DFT results

Ni3Ir2 (C2/m, No. 12), (011) surface plane / DFT-r2SCAN / surface energy 2.60 J/m2
LaScNiP2 (P-3m1), (10-13) surface, no spin / DFT-r2SCAN / surface energy 1.31 J/m2
Ta4Ni2N (Fd-3m, No. 227), (211) surface plane, without spin polarization / DFT-r2SCAN / surface energy 3.01 J/m2
V8N (P4_2/mnm, No. 136), (111) surface plane / DFT-r2SCAN / surface energy 2.98 J/m2
As4Se4 (P2_1/c, No. 14), (11-1) surface plane / r2SCAN+rVV10 / surface energy 0.18 J/m2
Ti2VO4 (Fdd2, No. 43), (210) surface plane / DFT-r2SCAN / surface energy 1.54 J/m2
SrGd2BeO5 (Pna2_1, No. 33), (111) surface plane / DFT-r2SCAN / surface energy 1.31 J/m2
Pd4Te (Fdd2, No. 43), (010) surface plane / DFT-r2SCAN / surface energy 0.88 J/m2